{"formula": "monoclinic Ca2WN2", "sg": "C2/m", "case": "(010) facet, 10.3 Å film", "xc": "GGA-PBE", "near-Fermi-level density of states (DOS, window half-width ≈ 0.2 eV) [states/eV per atom]": 0.463}
{"formula": "orthorhombic disilicon dinitride oxide", "sg": "Cmc2_1", "case": "(010) facet, 8.3 Å film", "xc": "PBE0@PBE", "ionisation energy [eV]": 7.9}